According to r²SCAN, ThRuH6 [#166] has a hole effective mass in the ab plane of 2.8 mₑ and a hole effective mass along [001] of 5.2 mₑ.
At the r²SCAN+rVV10 level, Ba6SeS5 [C2/m] shows a hole effective mass along a direction 10° from [10−1] of 0.84 mₑ, a hole effective mass along b of 0.95 mₑ and a hole effective mass along a direction 10° from [101] of 0.96 mₑ.
According to r²SCAN+rVV10, C10H18N2O6Zn2 [#14] has a hole effective mass along b of 1.4 mₑ, an effective mass of holes at 6° to the a-axis of 3.4 mₑ and an effective mass of holes at 6° to the ab-plane normal of 9.7 mₑ.
At the r²SCAN level, Mg3Mo2O8(OH)2 [#14] shows a hole effective mass along b of 4.7 mₑ, a mh at 10° to the (100) plane normal of 5.8 mₑ and an effective mass of holes at 10° to the c-axis of 21 mₑ.
At the r²SCAN+rVV10 level, CsYScI6 [#5] shows a hole effective mass along b of 4.6 mₑ.
According to r²SCAN+rVV10, C6H8Br2O2S [#2] has an effective mass of holes at 6° to the a-axis of 0.68 mₑ and a hole mass 15° off the (010) normal of 14 mₑ.
According to r²SCAN, Sn2Si2O7 [#2] has a hole mass 12° off the (010) normal of 4.0 mₑ and an effective mass of holes at 6° to the a-axis of 21 mₑ.
At the r²SCAN+U level, Ba4CoTi2O10 [#64] shows a hole effective mass along b of 7.2 mₑ, a mh* (∥ a) of 13 mₑ and a hole effective mass along [001] of 18 mₑ.
At the r²SCAN+rVV10 level, C20H14CdN16S2 [P-1] shows a hole effective mass along a direction 15° from [011] of 18 mₑ and a hole effective mass along a direction 9° from [01−1] of 36 mₑ.
At the r²SCAN level, RbBrF2 [P63/mmc] shows a hole effective mass in the ab plane of 5.3 mₑ and a hole effective mass along [001] of 6.9 mₑ.
At the r²SCAN+rVV10 level, C10H12Nd2O14 [P-1] shows an effective mass of holes at 17° to the a-axis of 2.7 mₑ and a hole effective mass along a direction 20° from [110] of 7.1 mₑ.
According to r²SCAN+U, ZnFeF4 [#65] has a hole effective mass along [001] of 7.5 mₑ.